Calculated properties

crystal & symmetry & system & theory & nearest-neighbor Re-N distance (charge state -4) [Å] & rhenium displacement from the lattice site in the -4 charge state [Å] \\
\hline
silicon carbodiimide nitride (Si2CN4) & No. 41 & rhenium on the silicon site (ReSi) & DD-RSH-CAM & 1.85 & 0.88 \\